[DFT (LDA)] SrOBr in C2/m, at 6 GPa: softest optical mode frequency at q = 0 (negative if unstable) = 92.81 1/cm
[SevenNet-0 (machine-learned potential)] CdHg₂Zn₂S₅ in R3m, rhombohedral: softest optical mode frequency at q = 0 (negative if unstable) = 23.52 1/cm
[hybrid DFT (HSE06)] BaPtZn2Si in I4mm: softest optical mode frequency at q = 0 (negative if unstable) = 84.24 1/cm
[DFT-PBEsol] LuBS₃ in C2/m, monoclinic, on the lattice of LaBS3: softest optical mode frequency at q = 0 (negative if unstable) = 57.36 1/cm, direction-averaged optical dielectric constant = 7.445, n_avg (long-wavelength limit, mean over directions) = 2.729
[PET-OMat-S (machine-learned potential)] NaLiAu₂Pb₂Te₄ in P2, monoclinic, -3% uniaxial strain along [100]: softest optical mode frequency at q = 0 (negative if unstable) = 24.49 1/cm
[WC] Ca₃AlN₃ in P4/mmm, tetragonal: softest optical mode frequency at q = 0 (negative if unstable) = 121.7 1/cm
[PET-OMAD-S (machine-learned potential)] AuInS₂ in Pmn2₁, orthorhombic: softest optical mode frequency at q = 0 (negative if unstable) = -43.08 1/cm
[DFT-PBEsol] SnGe₅Se₅Te in P3m1, trigonal, at 1.5 GPa: softest optical mode frequency at q = 0 (negative if unstable) = 38.61 1/cm